DFT results

Calculations on an added chlorine atom in amorphous Ru37Ta37N26 (in one cell, at the highest saddle of the easiest endless path, with nearby atoms Ru 2.23, Ru 2.26, Ta 2.37, Ta 2.40, Ru 2.48, Ta 2.90 Å away, without zero-point energy) with PBEsol on rescaled r2SCAN geometries (remark: not checked against measurements; an unconverged hop may be higher; for H in metallic glasses such barriers are mostly above the measured ones; a learned potential made the glass) yield an overall activation barrier per atom for permeation from Cl2 in the gas phase of 3.50 eV. Calculations on the reaction Si(CH3)3(OCH(CH2N(CH3)2)(CH3))* → Si(CH3)2(OCH(CH2N(CH3)2)(CH3))* + CH3* on Ni(111) with RPBE//rev-vdW-DF2 yield a transition-state energy relative to the gas-phase reactant of 2.70 eV. With r2SCAN, we obtain for Ca on Ga's site next to Cl on O's site in beta-Ga2O3 [C2/m] (charge 0, on the Ga site with 6 O at 1.94 to 2.07 Å and the O site with 3 Ga at 1.84 to 1.94 Å) an average partial charge from Bader analysis of 2 oxygen atoms 2.4 Å away from the defect center of -1.32 e, an average partial charge from Bader analysis of 2 oxygen atoms 2.6 Å away from the defect center of -1.33 e, a net atomic charge from Bader analysis for one Ga atom 2.6 Å from the center of the defect of 1.96 e, a net atomic charge from Bader analysis for one Ga atom 2.9 Å from the center of the defect of 1.86 e, a net atomic charge from Bader analysis for one O atom 3.1 Å from the center of the defect of -1.28 e and an average partial charge from Bader analysis of 2 oxygen atoms 3.2 Å away from the defect center of -1.30 e. Calculations on a suspended (111)-oriented film, 0.68 nm in thickness, of platinum (Pt) [Fm-3m] (thickness: 3 atomic layers, adsorbate: F (ordered, top side only), coverage: 7.5 atoms/nm²) with RPBE on rescaled PBEsol geometries (remark: this method missed its lab check on elements' work functions) yield a (Φ_top + Φ_bottom)/2 of 6.21 eV. Calculations on an O atom (bonded to 2 Si at 1.61 to 1.64 Å with an angle of 141°; 4.1 Å from the defect's centre; 0.8 Å into the amorphous SiO2 from the Si0.75Ge0.25/SiO2 interface at the channel's lower face) at a Si dangling bond (backed by two Ge and one Si) with added Cl (charge 0; 0.1 Å into the Si0.75Ge0.25 from the Si0.75Ge0.25/SiO2 interface at the channel's lower face) in a stack of HfO2/SiO2 gate stack on Si0.75Ge0.25(001) biaxially strained to Si with HSE06 (remark: one small model of the interface; the alloy is an ordered stand-in) yield a ground-state intrinsic atomic orbital charge q_IAO of O of -0.90 e. Calculations on CH3OH(ads) → CH2OH(ads) + H(ads) on Ru(0001) at a F precoverage of 11.8 nm⁻² (cell cross-section 1.02 nm^2) with rev-vdW-DF2 (remark: this method missed its lab check on clean surfaces' barriers; the barrier may be too high, as the path starts above the reactants' lowest state) yield a forward activation barrier from the adsorbed reactant of 1.45 eV and a ΔΔE_TS (covered − clean, each vs. gas phase) of 0.12 eV. Calculations on F interstitial defect in amorphous InGaZnO4 (mean over 3 sites with 3 Zn around the defect's anion, Fermi level at the conduction band minimum, against ½F2) with HSE06 (remark: a learned potential made the glass; not checked against measurements) yield a ΔE_f (charge -1) of -3.17 eV. Calculations on a shorted capacitor of polar (Pca21) Hf0.5Zr0.5O2 (111) between Ru(0001) electrodes (6 cation planes thick, ordered alloy, hcp Ru strained to fit the film, abrupt single-domain model, polarization counted from cubic fluorite, with Sc in place of all the outermost cations and 1/2 O removed for each outermost cation at its top interface, at the top electrode) with r2SCAN+rVV10 (remark: this method missed its lab check; includes any change in the interface's bonding) yield a Φ_n(P away from electrode) − Φ_n(P toward electrode) of 0.06 eV and an effective interfacial screening length of 0.008 Å. With transition-state theory with Eckart tunneling on PBE0-D3(BJ)//ωB97X-D3(BJ), we obtain for the gas-phase ligand exchange W((CH3)3CN)2(N(CH3)2)2 + BH3 → WH((CH3)3CN)2(N(CH3)2) + BH2N(CH3)2 (remark: not checked against measurements; in ωB97M-V at 300 °C it's limited by collisions, so only an upper bound; overstated, as the saddle lies below the reactants) a log10 of the high-pressure-limit rate constant (cm³ molecule⁻¹ s⁻¹) at 100 °C of -9.2, a log10 of the high-pressure-limit rate constant (cm³ molecule⁻¹ s⁻¹) at 200 °C of -9.2, a log10 of the high-pressure-limit rate constant (cm³ molecule⁻¹ s⁻¹) at 300 °C of -9.1 and a log10 of the high-pressure-limit rate constant (cm³ molecule⁻¹ s⁻¹) at 400 °C of -9.1. With r2SCAN+rVV10, we obtain for the band of the rock of CH3 bonded to Si (mixed with the antisymmetric Si-C stretch of CH3 bonded to Si; the 2nd highest in wavenumber of 3 such; 2 modes per cell) at the reacting site before the step O-SiMe3* + BCl3 → O-BCl2* + SiMe3Cl (earlier: SiMe3(NMe2) binds at O-H and loses NMe2 as HNMe2) on hydroxylated (101) face of α-cristobalite SiO2 with 4.9 OH nm⁻² present as single silanols (supercell cross-section 1.6 nm²) a contribution of the assigned motion to the band of 58 %. Calculations on the Sb_{In} defect in indium phosphide (InP) (net spin moment: 1 μB for charge +1, 0 μB for charge 0) with HSE06 + one-dimensional multiphonon theory (remark: such values missed their lab check badly, and real capture can be far faster) yield a direct MPE electron capture cross section at room temperature (initial charge +1) of 3.2e-13 cm², a direct MPE electron capture cross section at 150 K (initial charge +1) of 7.9e-13 cm², a direct MPE electron capture cross section at 450 K (initial charge +1) of 1.8e-13 cm², a C_n (300 K, direct multiphonon capture, defect charge q = +1 before capture) of 1.3e-05 cm³/s and an activation energy of the electron capture cross-section near 300 K, charge state +1 of -0.04 eV. With HSE06 on r2SCAN geometries, we obtain for an O atom (bonded to 3 Ga and 1 Zn at 1.81 to 2.31 Å) in amorphous Ga-Zn oxide (Ga:Zn = 5:1) (defect-free, quenched sample 4) (remark: such values missed their lab check; a learned potential made the glass) a C_Q(¹⁷O) of -3.74 MHz.